Formula	Symmetry	Case	observed	Functional	Remark	Result
Nb3V2Te4	Cm	double counting: fixed, bands: r2scan, kelvin: 600	-	r2SCAN+DMFT at 600 K with a fixed double counting, paramagnetic	-	E_g (DMFT, paramagnetic) 0.0 eV; largest long-lived local moment of the paramagnet along a single axis from dynamical mean-field theory 1.42 Bohr magnetons; maximum DMFT instantaneous local moment √⟨m_z²⟩ 2.27 Bohr magnetons
ScMgCBr	P63mc	-	-	r2SCAN	-	total magnetic moment per atom 0.00 μB/atom
CuMnOSe	Pmmn	-	-	r2SCAN+rVV10	-	volume 14.8 Å³/atom
MgCoCuZn2As3	Pmm2	-	-	r2SCAN+rVV10	the magnetic order is undecided	largest atomic magnetic moment 0.82 Bohr magnetons; magnetisation μ_0M 0.06 T; absolute spin polarisation at the Fermi level 20 %; FM stabilisation energy against the most favourable competing order 0.0 meV per magnetic atom
ZnIn2SnSb4	I-42m	-	-	r2SCAN+rVV10	-	modulus of rigidity 24 GPa; Young's modulus 63 GPa
La2Tc3O9	Imma	-	-	HSE06	-	formation energy -2.31 eV/atom
ThZr2Fe9	R-3m	-	-	r2SCAN	-	formation energy -0.11 eV/atom
tetragonal spinel CuRh2O4	-	-	-	r2SCAN+U	-	K_0 172 GPa
AgFe4F14	P21/m	-	-	r2SCAN+U	-	calculated energy gap 1.60 eV
NiGe4	P-3m1	-	-	r2SCAN	-	mass density 5.97 g/cm³; formation energy with respect to competing phases 54 meV per atom; cohesive energy 4.09 eV/atom; N(E_F) 0.19 per eV per atom
GaPO4	I41	-	GaPO4 (α-quartz homeotype, P3121): density = 3.57 g/cm³ (single crystal, 298 K)	r2SCAN	-	mass density 3.25 g/cm³; formation energy with respect to competing phases 233 meV per atom; cohesive energy 5.01 eV/atom
LaAu3C3	R-3m	-	-	r2SCAN	-	volume 17.3 Å³/atom
SrBiNbO5	Pnma	-	-	r2SCAN	-	mass density 6.04 g/cm³; formation energy with respect to competing phases 52 meV per atom; cohesive energy 5.64 eV/atom
B2 CoAl	Pm-3m	-	-	r2SCAN	-	largest atomic magnetic moment 0.59 Bohr magnetons; magnetisation μ_0M 0.00 T; absolute spin polarisation at the Fermi level 0.00 %; FM stabilisation energy against the most favourable competing order -21 meV per magnetic atom
SbO(BF4)	P21	-	-	HSE06	-	calculated energy gap 5.71 eV
La3Th3PaO13	R-3	-	-	r2SCAN	-	K_0 160 GPa